Simulation summary

We ran r²SCAN+rVV10 on Cd2P2Se6 (P-31c) and found that its magnetic moment is 0.00 μB per atom.
We ran HSE06 hybrid DFT on Mn2VF6 (P-31m) and found that its formation energy is -2.98 eV per atom.